DFT results

Q: What does revPBE give for a sheet of ordered BiSbS$_{1.5}$Te$_{1.5}$ (remark: doubtful)?
A: The ionization potential is 6.0 eV.

Q: What does RPBE give for the (100) facet of tetragonal ZrO$_2$ (7.2 Å slab)?
A: The ionization potential is 5.5 eV.

Q: What does PBE+D3 give for the (0001) surface of Lu2O3 (P-3m1) (16.9 Å film)?
A: The ionization potential is 6.4 eV.

Q: What does PBEsol+D3 give for the (010) facet of LiCaN (Pnma, No. 62) (7.3 Å slab)?
A: The ionization potential is 3.1 eV.

Task: estimate the DFT (LDA) result for the (001) facet of alpha-Sn (4.9 Å film with H-terminated surfaces).
Answer: ionization potential 5.5 eV

Task: estimate the DFT (r2SCAN) result for the (11-20) surface of CSi3 (P3m1) (6.7 Å film).
Answer: ionization potential 4.9 eV

Task: estimate the DFT (r2SCAN) result for the (110) facet of Cs$_2$SiF$_6$ (Fm$\bar{3}$m, No. 225) (6.3 Å slab).
Answer: ionization potential 8.1 eV

Q: What does HSE06@PBE give for the (010) facet of monoclinic NaOH (P2$_1$/m, No. 11) (10.1 Å slab)?
A: The ionization potential is 5.6 eV.

Task: estimate the hybrid DFT (HSE06) result for the (111) facet of Si-I (12.6 Å film with H-terminated surfaces).
Answer: ionization potential 5.2 eV

Q: What does r²SCAN+D3(BJ) give for the (11$\bar{2}$0) facet of ordered In$_{0.5}$Ga$_{0.5}$P (P3m1, No. 156) (4.0 Å slab)?
A: The ionization potential is 5.9 eV.

Q: What does DFT (PBEsol) give for the (11-20) surface of Zn2SeTe (R3m) (8.3 Å film)?
A: The ionization potential is 5.4 eV.

Q: What does DFT (PBEsol) give for the (11-20) surface of Si2GeSn (R3m) (6.1 Å film, hydrogen-capped)?
A: The ionization potential is 4.7 eV.